Calculated properties

According to r²SCAN, tetragonal titanium dioxide (I41/amd) (anatase, [001] tension, other stress components zero) has a separation of the titanium–oxygen neighbours most extended by the load at 12.5% applied tensile strain of 2.116 Å and a separation of the titanium–oxygen neighbours most extended by the load at 15% applied tensile strain of 2.151 Å.
According to HSE, the gallium-zinc pair (Ga_i–Zn_Ga) in beta-gallium oxide (ground-state configuration in each charge state) (remark: not checked against measurements) has a formation energy relative to the unstrained crystal at -1.5% hydrostatic volume strain, charge +2, Fermi energy at the valence band edge of 264 meV, a formation energy relative to the unstrained crystal at +1.5% hydrostatic volume strain, charge +2, Fermi energy at the valence band edge of -256 meV, a strain-induced shift in formation energy under -2% in-plane biaxial strain on (001), q = +2, EF = E_VBM of 308 meV, a strain-induced shift in formation energy under +2% in-plane biaxial strain on (001), q = +2, EF = E_VBM of -223 meV, a change in defect formation energy at -1% strain under uniaxial stress along [100], charge state +2, Fermi level at the VBM of 107 meV and a change in defect formation energy at +1% strain under uniaxial stress along [100], charge state +2, Fermi level at the VBM of -109 meV.
At the level of a mean-field microkinetic model on RPBE//rev-vdW-DF2 (worse than guessing on published processes), thermal ALD of Mo on Mo(321) using MoO2(acac)2 followed by CH3OH (doses: 10 Pa for 2 s then 100 Pa for 10 s, with 5 s purges, acac: acetylacetonate) (remark: this model missed its lab check; every site acts as a step edge in the model; the precursor already loosens a ligand as it lands; the model has no sink for the precursor's carbon, so any that stays limits growth; saturation is unsure, as dense layers rebuild the surface; no growth of Mo, with solid Mo2C favoured; that may be false, as this functional puts deposition too far uphill) shows a net per-cycle Mo growth at 100 °C of 0.00 atoms/nm², a net per-cycle Mo growth at 300 °C of 0.00 atoms/nm² and a net per-cycle Mo growth at 400 °C of 0.00 atoms/nm².
According to PBE0-D3(BJ)//ωB97X-D3(BJ), the reactant complex (RC) for the abstraction Si(OCH3)4(g) + Br(g) → Si(OCH2)(OCH3)3(g) + HBr(g) (calculated as a doublet) (remark: not checked against measurements) has a H − H(separated reactants) at 298 K of -15.7 kJ/mol.
At the LAK on r2SCAN geometries level, an H atom (of a hydroxyl; nearest O at 0.969 and 2.12 Å; its O has Zn at 1.98 Å (which has 4 O), In at 2.23 Å (6 O), In at 2.27 Å (6 O)) at an O vacancy holding two H (charge +2; as one H on metal and a hydroxyl; the missing O was bonded to 3 In and 1 Zn; nearest metals In at 2.1 Å, In at 2.1 Å, In at 2.6 Å, Zn at 2.9 Å and In at 3.2 Å) in amorphous In-Zn oxide (In:Zn = 2:1) (remark: such values missed their lab check, which had only other elements; a learned potential made the glass) shows an electric quadrupole coupling constant C_Q of the ²H nucleus of 0.290 MHz and an asymmetry ηQ of the quadrupole coupling tensor of 0.04.
At the HSE level, the vacancy-strontium pair (Va_O–Sr_Hf) in monoclinic hafnium oxide (P21/c) (charge -1, spin 1/2, on the O site with 3 Hf at a mean 2.08 Å, about C1 symmetry, nucleus: O with 3 Hf at 2.06 to 2.13 Å, 2.13 Å from the atom with the most spin) shows a p-orbital spin population in the atom's PAW sphere of 0.010 electrons.
At the HSE06 on r2SCAN+rVV10 geometries level, wurtzite AlN with Mg on 16.7% of the cation sites and Si on 16.7% of the cation sites ((0001) film at -1% biaxial strain, one quasi-random Al32Mg8Si8N48 cell, uniform polarization reversal through the layered hexagonal structure) (remark: not checked against measurements) shows a switching barrier Eb of 502.9 meV per formula unit.
According to r²SCAN, palladium diffusing interstitially in orthorhombic titanium disilicide (Cmcm) (axes a < c < b) has a Pd magnetic moment at the saddle point of 0 Bohr magnetons, a relaxation volume ΔV_rel at the transition state of 26.1 Å³, a d_min(Pd-Si) at the TS of 2.29 Å and a d_min(Pd-Ti) at the TS of 2.67 Å.